First-principles data

According to r2SCAN+rVV10, the (011) surface of Sc4SeS2 (Cmcm) has a surface energy of 1.13 J/m².